Simulation summary

Within r2SCAN, an O atom (bonded to 1 Ga and 3 Zn; 3.75 Å from the defect) at interstitial H (charge -1; as a hydroxyl; nearest metals Ga at 2.4 Å, Ga at 2.4 Å, Zn at 2.6 Å, Zn at 3.1 Å and Zn at 3.1 Å) in a-InGaZnO$_4$ (remark: not checked against measurements; a learned potential made the glass; metals trap two of the electrons, and in HSE06 such forms are almost never as stable as charge +1; includes a lasting rearrangement of the glass; without the cell's charged background, about 0.2 eV higher per unit of positive charge; with the core hole its sign may differ) is found to have an O 1s XPS binding energy shift (initial-state approximation) referenced to the mean of all O sites in the defect-free film of 0.15 eV and a defect-induced initial-state shift in the O 1s binding energy of the same atom of 0.09 eV.

a free-standing (101) slab of polar orthorhombic (Pca21) HfO$_2$ with 8 cation layers (polar axis c, with 1 × (O replaced by N on the positive face and H⁺ added on the negative face) per 36 Å² cell) was studied in one-shot HSE06 on r2SCAN+rVV10 orbitals and geometries (remark: this method missed its lab check; sensitive to the arrangement of H; the k-mesh can miss a band edge), where its bulk-referenced ionization potential of the positively polarized surface equals 7.59 eV and its ionisation energy from the bulk band edge (polarisation's negative face) equals 6.83 eV.